Simulation summary

Compound; Case; Theory; Remark; d(Zr–O) between the attacked and leaving atoms [Å]; Zr–Br distance (attacked atom to the molecule's Br) [Å]; Distance of the transferred hydrogen atom from the molecule's bromine atom [Å]; Distance between the leaving O and the transferred H [Å]
glassy Zr₂Al₂O₇; reaction Zr-O + HBr → Zr-Br + H-O of one molecule with one Zr-O bond, product, typical 2.11 Å bond, attacked Zr [7 O], leaving O [1 Al, 2 Zr, 107° and 115° to the bond]; r2SCAN+rVV10; "a learned potential made the glass; other bonds change too; the molecule falls apart with no barrier; the attacked bond doesn't fully break"; 2.40; 2.57; 3.74; 1.12